rMS-RPBEl predicts that MoRuIrO6 (P-3m1) (remark: doubtful: the run may have ended in a false, metastable or unconverged electronic or spin state) has a net magnetic moment μ of 0.00 Bohr magnetons per atom.

B3PW91 predicts that α-NiMoO4 (+1.6% biaxial strain parallel to (100)) has a net magnetic moment μ of 0.33 Bohr magnetons per atom.

LDA gives Ti3VS6Se2 (P3m1) (lattice parameters set to W3VS6Se2 values) a net magnetic moment μ of 0.06 Bohr magnetons per atom.

HISS predicts that MgVF6 (C2/m) (C2/m-ordered, unlike-pair fraction 56%) has a net magnetic moment μ of 0.12 Bohr magnetons per atom.

HSE06 gives CoPd4In3 (P2/m) (+0.8% biaxial strain parallel to (001)) a net magnetic moment μ of 0.00 Bohr magnetons per atom.

r2SCAN-L gives V2Mn3Al (P4/mmm) (remark: doubtful) a net magnetic moment μ of 0.57 Bohr magnetons per atom.

PBEsol predicts that TaRuCoGa (F-43m) (+2% biaxial strain parallel to (111)) has a net magnetic moment μ of 0.24 Bohr magnetons per atom.

r2SCAN+rVV10 gives TiPd6Ge6 (P6/mmm) a net magnetic moment μ of 0.10 Bohr magnetons per atom.